Calculated properties

DFT-HSE06 predicts that NiCoS2 (space group P-4m2) (+0.5% uniaxial strain along [100]) (remark: doubtful: the cells may be in different spin or electronic states, so their differences needn't come from the stated change) has a computed E_gap of 0.0 eV.
Experiment gives HfV2 (C15 Laves (MgCu2 type), Fd-3m) a band gap of 0 eV (a metal, no gap). DFT-r2SCAN gives HfV2 (space group I4/mmm, #139) a computed E_gap of 0.0 eV.